Simulation summary

HSE06 run on IrNiSi₄ (space group P4/mmm) finished: min. optical phonon freq. at Γ (imag. as negative) = 128.4 cm-1
PBEsol run on Pb₃ZnSe₂Te₂ (space group R3m) finished: min. optical phonon freq. at Γ (imag. as negative) = 11.64 cm-1
PBEsol run on CdCuAg₄ (space group C2/m) finished: min. optical phonon freq. at Γ (imag. as negative) = 64.82 cm-1
PET-MAD-S 1.6+D3(BJ) (machine-learned potential) run on CsRb₂Ir₃S₆ (space group Cm), +2% equibiaxial strain in (001), other strain components zero finished: min. optical phonon freq. at Γ (imag. as negative) = 65.33 cm-1
PBEsol run on YMoN₃ (space group Ama2), +1.5% equibiaxial strain in (010), other strain components zero finished: min. optical phonon freq. at Γ (imag. as negative) = 63.63 cm-1
LDA run on In2SnF4 (space group I4/mmm), on the lattice of In2PbF4 finished: min. optical phonon freq. at Γ (imag. as negative) = 56.30 cm-1
PBEsol run on dicobalt silicide (Co₂Si) (space group P6₃/mmc) finished: min. optical phonon freq. at Γ (imag. as negative) = 67.99 cm-1
PBEsol run on Cu₂In (space group C2/c), (010) biaxial strain, ε = -1.2% finished: min. optical phonon freq. at Γ (imag. as negative) = 48.85 cm-1
PET-OMat-S (machine-learned potential) run on LaRhSi (space group P4/nmm) finished: min. optical phonon freq. at Γ (imag. as negative) = 92.79 cm-1
PBEsol run on CoNiCuAl₃ (space group P3m1) finished: min. optical phonon freq. at Γ (imag. as negative) = 127.0 cm-1, phonon contribution to the basal-plane electrical resistivity at 300 K = 8.396 uOhm cm, phonon resistivity ρ_ph parallel to c at T = 300 K = 10.02 uOhm cm, electron-phonon mass enhancement parameter λ = 0.209, electron MFP at 300 K = 17.42 nm
PET-OMat-S (machine-learned potential) run on Sc₃IrGa₂Al₃ (space group P6̄2m) finished: min. optical phonon freq. at Γ (imag. as negative) = 120.2 cm-1
vdW-DF2 run on LaCoIrGe₂ (space group I4̄m2) finished: min. optical phonon freq. at Γ (imag. as negative) = 79.16 cm-1